Task: estimate the DFT (r2SCAN) result for PrMg [Pm-3m].
Answer: D(EF) 1.05 per eV per atom